| crystal | symmetry | system | functional | remark | result |
|---|---|---|---|---|---|
| Ru in place of one Cu atom 3.5 Å below the Al-terminated θ-CuAl2(001) surface | - | - | rev-vdW-DF2 | this method missed its lab check on pure metals | formation energy of substitutional Ru on the Cu site (referenced to the elemental solids) -0.96 eV |
| the gas-phase oxygen transfer PtCl2(CO) + N2O → PtOCl2(CO) + N2 | - | - | transition-state theory with Eckart tunneling on PW6B95-D3(BJ)//ωB97X-D3(BJ) | the same calculation in ωB97M-V missed its lab check on rates; needs a change of spin, so may be far slower; strong spin-orbit coupling is left out | log10 k (k in cm³ molecule⁻¹ s⁻¹, 100 °C, singlet path, high-pressure limit) -29.1; log10 k (k in cm³ molecule⁻¹ s⁻¹, 200 °C, singlet path, high-pressure limit) -25.7; log10 k (k in cm³ molecule⁻¹ s⁻¹, 300 °C, singlet path, high-pressure limit) -23.4; log10 k (k in cm³ molecule⁻¹ s⁻¹, 400 °C, singlet path, high-pressure limit) -21.7 |
| step from cyclo[CCH(O)CH₂CH₂CCHCH₂CH]* and O* (initial state) to cyclo[CCH(O)CH₂CH₂CCHCHCH]* and OH* (final state) on the Rh(111) facet | - | - | optB88-vdW//rev-vdW-DF2 | the same calculation in rev-vdW-DF2 missed its lab check | barrier height from the separately adsorbed reactants 1.39 eV |
| AuNa₂ | I4/mcm | at the r2SCAN equilibrium geometry | r²SCAN + Boltzmann transport with a constant mean free path | not checked against measurements | transverse orbital magnetoresistance Δρ/ρ at Bλ = 100 T nm (averaged over three axes) 2.2 %; transverse orbital magnetoresistance Δρ/ρ at Bλ = 1000 T nm (averaged over three axes) 49 %; longitudinal orbital MR (three-axis average, field × mean free path = 100 T nm) 1.2 %; longitudinal orbital MR (three-axis average, field × mean free path = 1000 T nm) 16 % |
| surface reaction CH₃NCCH₂* + O* ⟶ CH₃NCCH* + OH* on the Ru(101̄1) slab | - | - | harmonic transition-state theory on r²SCAN+rVV10//rev-vdW-DF2 | the same calculation in rev-vdW-DF2 missed its lab check on barriers | log10 of the forward rate constant in site⁻¹ s⁻¹ at 200 °C and unit coverages -2.3; log10 of the forward rate constant in site⁻¹ s⁻¹ at 300 °C and unit coverages 0.4; log10 of the forward rate constant in site⁻¹ s⁻¹ at 400 °C and unit coverages 2.3; log10 of the reverse rate constant in s⁻¹ at 300 °C, per site at unit coverages 1.1 |
| amorphous phase of SiO₂ | - | one N2 molecule, one amorphous cell, at its Si7O7 ring bottleneck, nearest atom 2.23 Å from the center in the gas-free matrix, minimum penetrant–matrix distance N–O 2.54 Å | PBE0-D3(BJ) on r²SCAN+rVV10 geometries | not checked against measurements; a learned potential made the glass | permeation activation energy E_P (maximum along the most favorable pathway through the glass, measured from the free gas) 0.86 eV; diffusion barrier (highest point on the lowest-barrier path through the glass, relative to the lowest-energy site) 1.09 eV |
| Br-transfer step from adsorbed BHBr to the Mo(321) surface, BHBr* → BH* + Br* | - | - | RPBE//rev-vdW-DF2 | not checked against measurements | ΔE_r (each adsorbed species calculated separately) -1.84 eV |
| amorphous phase of Ta₂O₅ | - | reaction Ta-O + H2O → Ta-OH + H-O of one molecule with one Ta-O bond, single reaction site picked for a low TS: breaking bond 1.85 Å, first shell of attacked Ta 5 O, first shell of leaving O 2 Ta, angle at leaving atom 134° | r²SCAN+rVV10 | a learned potential made the glass; other bonds change too; the attacked bond doesn't fully break; a higher saddle may lie on the way | ZPE correction to the barrier measured from the separated reactants (free gas and empty glass) -0.01 eV |
| monoclinic ZrO2 | P21/c | N on O's site next to Ta on Zr's site, charge 0, at a 4-fold site of O, C1 symmetry | RPBE at r²SCAN's lattice | - | N-Ta bond distance at the defect site 1.991 Å |
| O interstitial in amorphous In-Ga-Zn-O (In:Ga:Zn = 2:1:3) | - | at a site where it rests at charge 0 as a peroxide ion, with O bonded to Zn at 2.14 Å, In at 2.27 Å, In at 2.34 Å, and O bonded to Zn at 2.06 Å, Zn at 2.07 Å, Ga at 2.23 Å | r2SCAN | a learned potential made the glass; not checked against measurements, and a related check on crystals missed; a single hole may be bound too weakly; one site in one model; includes a lasting rearrangement of the glass | effective correlation energy U_eff -0.61 eV |
| bixbyite yttrium(III) oxide | - | yttrium monovacancy, charge -2, spin 1/2, on the Y site with 6 O at a mean 2.28 Å, about C1 symmetry, nucleus: Y with 6 O at 2.23 to 2.32 Å, 2.3 Å from the atom with the most spin | HSE06 | this charge is never the stable one; the isotropic part lacks core polarization | smallest-magnitude principal value of the ⁸⁹Y hyperfine tensor 5.66 MHz; ⁸⁹Y principal hyperfine coupling constant (intermediate in magnitude) 6.79 MHz; yttrium-89 principal hyperfine coupling of greatest magnitude 7.10 MHz |
| amorphous GaZnO_x (Ga/Zn = 1/1) | - | Ga atom (bonded to 4 O at 1.80 to 1.86 Å) (the lower in coupling of 2 such), defect-free, melt-quenched sample 1 | HSE06 on r²SCAN geometries | such values missed their lab check; a learned potential made the glass | ⁷¹Ga quadrupolar coupling constant C_Q -19.0 MHz |
| gas-phase reaction Rh(MeCp)(CO)2 + NH3 → Rh(NH2)(CO)2 + MeCpH | - | - | PBE0-D3(BJ) | not checked against measurements | reaction enthalpy at 298 K 179.9 kJ mol⁻¹; ΔS_rxn at 298 K and 1 bar 40 J/(mol K) |
| InGaZnO₄ (amorphous) | - | Zn atom (bonded to 5 O; to 6 O without the defect; 2.29 Å from the defect) at interstitial H (charge -1; as a hydroxyl; nearest metals Zn at 2.3 Å, Ga at 2.4 Å, Zn at 2.6 Å, Ga at 2.7 Å and Zn at 2.7 Å) | r2SCAN | such values missed their lab check; a learned potential made the glass; the structure isn't a minimum in HSE06; it may ionize in a larger cell; metals trap two of the electrons, and in HSE06 such forms are almost never as stable as charge +1; includes a lasting rearrangement of the glass; the sign means little, as η is near 1 | ⁶⁷Zn quadrupolar coupling constant C_Q -22.2 MHz; EFG tensor asymmetry 0.98 |
| polar orthorhombic (Pca21) HfO2 with Yb on 6.25% of the cation sites and compensating vacancies on 1.56% of the O sites | - | stress-free, one quasi-random Hf30Yb2O63 cell | HSE06 | not checked against measurements | cell length a 5.255 Å; b-axis lattice parameter 5.047 Å; c lattice parameter 5.087 Å |
| AlN (wurtzite), In content 25% of all cation sites, In in alternate (0001) layers only | - | unstrained single-domain Al₃₆In₁₂N₄₈ supercell | PBEsol | not checked against measurements | C11 317 GPa; C12 124 GPa; C13 102 GPa; C33 337 GPa; C44 84 GPa |
| TiI_ads → Ti_ads + I_ads on the Si termination of C49-TiSi₂(021) (unit cell with a < c < b) | - | - | harmonic transition-state theory on rev-vdW-DF2 | this method missed its lab check on barriers; the surface itself rearranges | lg(k_fwd/s⁻¹) at 200 °C 4.2; lg(k_fwd/s⁻¹) at 300 °C 5.6; lg(k_fwd/s⁻¹) at 400 °C 6.6; log10 of the reverse rate constant in s⁻¹ at 300 °C, per site at unit coverages 10.1 |
| O interstitial in amorphous In-Ga-Zn-O (In:Ga:Zn = 2:1:1) | - | at a site where it rests at charge 0 as a peroxide ion, with O bonded to In at 2.25 Å, In at 2.30 Å, In at 2.63 Å, and O bonded to In at 2.18 Å, In at 2.29 Å, In at 2.30 Å | DD-PBE0 | a learned potential made the glass; not checked against measurements, and a related check on crystals missed; one site in one model; includes a lasting rearrangement of the glass | transition level (2−/0) below E_c 1.40 eV; transition level (2−/0) above E_v 1.71 eV |
| a stack of monoclinic HfO2(010) between TiN(001) electrodes with 7.5 more O per nm² | - | interface 2 | r2SCAN | one small model of the interface; the same calculation in HSE06 failed its lab check on electron barriers | hole barrier Φ_h (E_F to oxide VBM) 2.65 eV |
| oxygen vacancy in amorphous In–Zn–O (In:Zn = 5:1) | - | 3-site average, 3 In + 1 Zn around O | HSE06 | a learned potential made the glass; probably too shallow; leaves out levels buried in the valence band; some of its traps are shallow in r2SCAN, and may ionise in a larger cell | occupied Kohn–Sham defect level relative to the CBM, q = 0 -0.24 eV |
| α-AlF3(01-12) at its fivefold site | - | reaction Al(CH3)* + 2 F* → Al vacancy + AlF2(CH3)(g) at a top Al atom (originally bonded to 5 F), 1.92 nm² cell | r²SCAN+rVV10 | not checked against measurements; a state may be metastable | desorption energy of the volatile etch product 4.56 eV |
| C in place of one Si atom 2.1 Å below the Sc-terminated ScSi(010) surface | - | axes c < a < b | BEEF-vdW on rescaled rev-vdW-DF2 geometries | the same calculation in rev-vdW-DF2 missed its lab check on pure metals | substitutional defect formation energy (μ_C from gaseous CH₄ minus 2 H₂, μ_Si from bulk solid Si) 3.34 eV |
| electron-attachment-induced PH₃ loss from gas-phase BCl₂(PH₃) giving BCl₂⁻ | - | - | B2GP-PLYP-D3(BJ)//ωB97X-D3(BJ) | not checked against measurements | thermodynamic threshold (T = 0 K) -0.36 eV |
| periodic bulk crystal of Sc₂O₃ | Ia-3 | etch reaction 1/2 Sc2O3(s) + 3 Hacac(g) → Sc(acac)3(g) + 1.5 H2O(g) | RPBE//r²SCAN+rVV10 | only r2SCAN+rVV10 has a lab check's verdict | overall reaction energy per removed atom -0.45 eV |